DFT results

[r²SCAN] Ni4Au2Sn7, thin film exposing the (001) face, about 8 Å thick (on the ordered crystal's own axes), with Pb for the outermost Sn: density of states within about 0.2 eV of the Fermi energy = 0.580 states/eV per atom
[SevenNet-0 (machine-learned potential)] Ti2TaRh3 [P4/mmm, No. 123], neutral Ti antisite on the Rh site (next to 4 Rh and 8 Ti), 24-atom cell, from the pure elements: formation energy E_f = 1.04 eV
[r²SCAN+SOC] BaInO3 [Pm-3m], neutral Ba vacancy, 35-atom cell, from the pure elements (remark: doubtful: it includes the strain energy of another functional's geometry): formation energy E_f = 10.35 eV
[DSH] magnesium hexafluorostannate [R-3, No. 148], Sb atom occupying a Sn lattice site, 1 in 4: calculated widest gap in the density of states around E_F = 5.764 eV, calculated energy gap between occupied and unoccupied states = 4.817 eV, total spin moment per cell = 1 μ_B
[r²SCAN] BaRhPd2Ga4(11-20) surface [R-3m, No. 166], 4.2 Å film: density of states within about 0.2 eV of the Fermi energy = 0.635 states/eV per atom
[PBEsol+D3(BJ)] AIS(1 0 0) surface [Pmn2_1, No. 31], 8.2 Å film: calculated energy gap = 1.18 eV [experimental value: bulk AgInS2 (phase not stated): band gap = 1.9 eV]
[LDA] ZrTiSnS6, Br atom occupying a S lattice site (site 1 of 2) in a sheet, 1 in 24 (remark: doubtful: it includes the strain energy of another functional's geometry): energy of substitution = -0.87 eV
[r²SCAN+SOC] Y2Pt6Si(1 0 0) surface [C2/m, No. 12], 9.3 Å film: calculated energy gap = 0.00 eV
[HSE06] CeOBiS2 [P4/nmm, No. 129]: magnetization M = 0.15 Bohr magnetons per atom
[HSEsol] MnAu4Ag [P4/mmm], (110) surface, 9.5 Å film (remark: not the ground state): magnetization M = 0.80 Bohr magnetons per atom
[PBEsol] SrIrZnSn [R3m, No. 160], Sb atom occupying a Sn lattice site, 1 in 8: density of states within about 0.4 eV of the Fermi energy = 0.443 states/eV per atom
[BEEF-vdW] LaCo2Ga5(0 1 0) surface [Immm, No. 71], 10.2 Å film: density of states within about 0.2 eV of the Fermi energy = 0.564 states/eV per atom